First-principles data

## CaAg2Ga (R-3m)
PET-OMAD-S (machine-learned potential) results
mean atomic volume: 21 A^3/atom

## Li2TlPO4 (I-42m)
HSE06 results
mean atomic volume: 13 A^3/atom